PBEsol predicts that the (0 0 1) face of tetragonal Fe2CoO3 (iron cobalt oxide) in I4/mmm, No. 139 (12.6 Å thick) (remark: doubtful) has a density of states N(E) averaged over approximately E_F ± 0.2 eV of 0.644 states/eV per atom and a spin polarization near the Fermi level of -90.99 %.

PBE predicts that the (1 0 0) face of rutile iridium(IV) oxide (4.5 Å thick) has a density of states N(E) averaged over approximately E_F ± 0.2 eV of 0.944 states/eV per atom.